Simulation summary

[r2SCAN] Mg2Fe3Sb (R-3m) (remark: metallic, and in good metals electrons carry most of the heat): Pugh's ductility index (B/G) = 1.71, longitudinal elastic wave velocity (vl) = 5.35 km s⁻¹, transverse sound velocity = 3.06 km s⁻¹, average sound velocity = 3.40 km s⁻¹, Debye temp. = 400 K, minimal lattice thermal conductivity (k_min) = 0.99 W/mK
[r2SCAN] Ti6PtSb (Pm-3) (remark: metallic, and in good metals electrons carry most of the heat): Pugh's ductility index (B/G) = 1.95, longitudinal elastic wave velocity (vl) = 5.65 km s⁻¹, transverse sound velocity = 3.12 km s⁻¹, average sound velocity = 3.47 km s⁻¹, Debye temp. = 405 K, minimal lattice thermal conductivity (k_min) = 1.0 W/mK
[r2SCAN] Sr2PdZn7 (P-4m2) (remark: metallic, and in good metals electrons carry most of the heat): Pugh's ductility index (B/G) = 3.27, longitudinal elastic wave velocity (vl) = 3.70 km s⁻¹, transverse sound velocity = 1.72 km s⁻¹, average sound velocity = 1.94 km s⁻¹, Debye temp. = 213 K, minimal lattice thermal conductivity (k_min) = 0.54 W/mK
[r2SCAN] La2Pd5Cu5 (Pmmm) (remark: metallic, and in good metals electrons carry most of the heat): Pugh's ductility index (B/G) = 2.68, longitudinal elastic wave velocity (vl) = 4.52 km s⁻¹, transverse sound velocity = 2.25 km s⁻¹, average sound velocity = 2.53 km s⁻¹, Debye temp. = 293 K, minimal lattice thermal conductivity (k_min) = 0.76 W/mK
[r2SCAN] Pd7Al2Sn (I4/mmm) (remark: metallic, and in good metals electrons carry most of the heat): Pugh's ductility index (B/G) = 3.28, longitudinal elastic wave velocity (vl) = 4.74 km s⁻¹, transverse sound velocity = 2.21 km s⁻¹, average sound velocity = 2.48 km s⁻¹, Debye temp. = 293 K, minimal lattice thermal conductivity (k_min) = 0.80 W/mK
[r2SCAN] La3IrGa (P-1) (remark: metallic, and in good metals electrons carry most of the heat): Pugh's ductility index (B/G) = 3.53, longitudinal elastic wave velocity (vl) = 2.76 km s⁻¹, transverse sound velocity = 1.25 km s⁻¹, average sound velocity = 1.41 km s⁻¹, Debye temp. = 137 K, minimal lattice thermal conductivity (k_min) = 0.31 W/mK
[r2SCAN+rVV10] Ba2AuP3 (P21/c): Pugh's ductility index (B/G) = 1.85, longitudinal elastic wave velocity (vl) = 4.00 km s⁻¹, transverse sound velocity = 2.24 km s⁻¹, average sound velocity = 2.49 km s⁻¹, Debye temp. = 252 K, minimal lattice thermal conductivity (k_min) = 0.54 W/mK
[r2SCAN] Gd3Ru2Ge3 (Cmcm) (remark: metallic, and in good metals electrons carry most of the heat): Pugh's ductility index (B/G) = 1.86, longitudinal elastic wave velocity (vl) = 4.39 km s⁻¹, transverse sound velocity = 2.45 km s⁻¹, average sound velocity = 2.73 km s⁻¹, Debye temp. = 297 K, minimal lattice thermal conductivity (k_min) = 0.69 W/mK
[r2SCAN] Nb6MoIr (Amm2) (remark: metallic, and in good metals electrons carry most of the heat): Pugh's ductility index (B/G) = 2.75, longitudinal elastic wave velocity (vl) = 5.56 km s⁻¹, transverse sound velocity = 2.75 km s⁻¹, average sound velocity = 3.09 km s⁻¹, Debye temp. = 358 K, minimal lattice thermal conductivity (k_min) = 0.93 W/mK
[r2SCAN+rVV10] BaAu2SnS4 (C2221): Pugh's ductility index (B/G) = 2.44, longitudinal elastic wave velocity (vl) = 3.02 km s⁻¹, transverse sound velocity = 1.56 km s⁻¹, average sound velocity = 1.74 km s⁻¹, Debye temp. = 177 K, minimal lattice thermal conductivity (k_min) = 0.40 W/mK
[r2SCAN+U] Ba4MnSb3O12 (Im-3m) (remark: metallic, and in good metals electrons carry most of the heat): Pugh's ductility index (B/G) = 1.69, longitudinal elastic wave velocity (vl) = 6.05 km s⁻¹, transverse sound velocity = 3.48 km s⁻¹, average sound velocity = 3.87 km s⁻¹, Debye temp. = 474 K, minimal lattice thermal conductivity (k_min) = 1.2 W/mK
[r2SCAN] Ta2NiPt (P4mm) (remark: metallic, and in good metals electrons carry most of the heat): Pugh's ductility index (B/G) = 2.58, longitudinal elastic wave velocity (vl) = 4.69 km s⁻¹, transverse sound velocity = 2.37 km s⁻¹, average sound velocity = 2.66 km s⁻¹, Debye temp. = 317 K, minimal lattice thermal conductivity (k_min) = 0.84 W/mK
[r2SCAN] MgCd(NO2)4·2H2O (C2/c): Pugh's ductility index (B/G) = 2.43, longitudinal elastic wave velocity (vl) = 4.01 km s⁻¹, transverse sound velocity = 2.07 km s⁻¹, average sound velocity = 2.32 km s⁻¹, Debye temp. = 303 K, minimal lattice thermal conductivity (k_min) = 0.88 W/mK
[r2SCAN] FeSeS (P213): Pugh's ductility index (B/G) = 1.12, longitudinal elastic wave velocity (vl) = 6.90 km s⁻¹, transverse sound velocity = 4.41 km s⁻¹, average sound velocity = 4.85 km s⁻¹, Debye temp. = 591 K, minimal lattice thermal conductivity (k_min) = 1.5 W/mK
[r2SCAN] Cr4ZnGaC2 (P-6m2) (remark: metallic, and in good metals electrons carry most of the heat): Pugh's ductility index (B/G) = 1.56, longitudinal elastic wave velocity (vl) = 6.27 km s⁻¹, transverse sound velocity = 3.69 km s⁻¹, average sound velocity = 4.08 km s⁻¹, Debye temp. = 532 K, minimal lattice thermal conductivity (k_min) = 1.5 W/mK
[r2SCAN] YCu3(OH)6Cl3 (P-3m1): Pugh's ductility index (B/G) = 2.28, longitudinal elastic wave velocity (vl) = 5.34 km s⁻¹, transverse sound velocity = 2.81 km s⁻¹, average sound velocity = 3.14 km s⁻¹, Debye temp. = 412 K, minimal lattice thermal conductivity (k_min) = 1.2 W/mK
[r2SCAN+U] Ag7NiF12 (R-3) (remark: metallic, and in good metals electrons carry most of the heat): Pugh's ductility index (B/G) = 2.89, longitudinal elastic wave velocity (vl) = 2.79 km s⁻¹, transverse sound velocity = 1.36 km s⁻¹, average sound velocity = 1.52 km s⁻¹, Debye temp. = 166 K, minimal lattice thermal conductivity (k_min) = 0.41 W/mK
[r2SCAN+U] BaCo2F6 (P-31m): Pugh's ductility index (B/G) = 3.28, longitudinal elastic wave velocity (vl) = 4.73 km s⁻¹, transverse sound velocity = 2.20 km s⁻¹, average sound velocity = 2.48 km s⁻¹, Debye temp. = 295 K, minimal lattice thermal conductivity (k_min) = 0.81 W/mK
[r2SCAN+rVV10] C7H11NO4 (P21): Pugh's ductility index (B/G) = 1.90, longitudinal elastic wave velocity (vl) = 4.57 km s⁻¹, transverse sound velocity = 2.54 km s⁻¹, average sound velocity = 2.83 km s⁻¹, Debye temp. = 426 K, minimal lattice thermal conductivity (k_min) = 1.4 W/mK
[r2SCAN] Y5P4Te (Immm) (remark: metallic, and in good metals electrons carry most of the heat): Pugh's ductility index (B/G) = 1.44, longitudinal elastic wave velocity (vl) = 5.84 km s⁻¹, transverse sound velocity = 3.51 km s⁻¹, average sound velocity = 3.88 km s⁻¹, Debye temp. = 400 K, minimal lattice thermal conductivity (k_min) = 0.86 W/mK
[r2SCAN] LaNiAu (C2/m) (remark: metallic, and in good metals electrons carry most of the heat): Pugh's ductility index (B/G) = 7.40, longitudinal elastic wave velocity (vl) = 3.22 km s⁻¹, transverse sound velocity = 1.09 km s⁻¹, average sound velocity = 1.24 km s⁻¹, Debye temp. = 131 K, minimal lattice thermal conductivity (k_min) = 0.38 W/mK
[r2SCAN] Na3BiMg2O6 (C2/m): Pugh's ductility index (B/G) = 1.44, longitudinal elastic wave velocity (vl) = 6.14 km s⁻¹, transverse sound velocity = 3.69 km s⁻¹, average sound velocity = 4.08 km s⁻¹, Debye temp. = 538 K, minimal lattice thermal conductivity (k_min) = 1.5 W/mK
[r2SCAN] ScMoAl (Imma) (remark: metallic, and in good metals electrons carry most of the heat): Pugh's ductility index (B/G) = 1.89, longitudinal elastic wave velocity (vl) = 6.58 km s⁻¹, transverse sound velocity = 3.67 km s⁻¹, average sound velocity = 4.09 km s⁻¹, Debye temp. = 464 K, minimal lattice thermal conductivity (k_min) = 1.1 W/mK
[r2SCAN] Ba2PbB6O12 (R-3c): Pugh's ductility index (B/G) = 2.98, longitudinal elastic wave velocity (vl) = 4.12 km s⁻¹, transverse sound velocity = 1.99 km s⁻¹, average sound velocity = 2.23 km s⁻¹, Debye temp. = 280 K, minimal lattice thermal conductivity (k_min) = 0.80 W/mK